formula  space group  case  method  result  experiment
BaGa2Ge2O8  #15  -  r2SCAN meta-GGA  low-frequency dielectric constant 8.2  BaGa2Ge2O8 (phase not stated): static permittivity 7 (ceramic, microwave frequency)
Ca5VN5  #57  at 300 K  r2SCAN meta-GGA  phonon frequency below which 50% of the heat is carried 70 cm⁻¹; phonon frequency below which 90% of the heat is carried 204 cm⁻¹  -